Q: What does hybrid DFT (HSE06) give for Li2Mg3ZrO6 [C2/m]?
A: The formation enthalpy is -2.81 eV per atom.

Q: What does DFT (r2SCAN) give for the Na2BiNbO6 (20-25) surface [R3] (remark: may be polar)?
A: The surface formation energy is 0.97 J/m².

Task: estimate the DFT (r2SCAN) result for Rb3Ta2As4O12I [P2_1/c].
Answer: formation enthalpy -2.01 eV per atom

Q: What does DFT (PBEsol) give for CaN4 [I4_1/amd] (face: (0 0 1))?
A: The area-averaged γ of the equilibrium crystal shape (ECS) is 0.29 J/m², the equilibrium morphology flatness is 1.59, the elongation of the Wulff polyhedron is 1, the degree of sphericity of the equilibrium crystal habit is 0.86, the formation energy E_f of 5 nm NPs is -0.303 eV per atom and the A({001})/A_total from the Wulff construction is 24 %.

Task: estimate the DFT (r2SCAN) result for Sc2Tc3Si [P6_3/mmc].
Answer: magnetic moment 0.00 μB/atom

Task: estimate the DFT (r2SCAN) result for the (101) surface of FeNiP [Pnma].
Answer: surface formation energy 1.62 J/m²

Task: estimate the r2SCAN+rVV10 result for GeTeSe [Cc].
Answer: formation enthalpy -0.15 eV per atom

Q: What does hybrid DFT (HSE06) give for V3(BO3)2 [Pnnm]?
A: The formation enthalpy is -2.53 eV per atom.